DFT results

CsNaMoCl6 (No. 149), -1.2% biaxial strain parallel to (0001) by r²SCAN => cell length a 6.748 Å, cell length c 7.720 Å, ρ_calc 2.534 g/cc, mean distance to the closest neighbouring atom 2.554 Å, shortest bond length from Na to its first coordination sphere 2.761 Å, distance from Na to its farthest first-shell neighbor 2.761 Å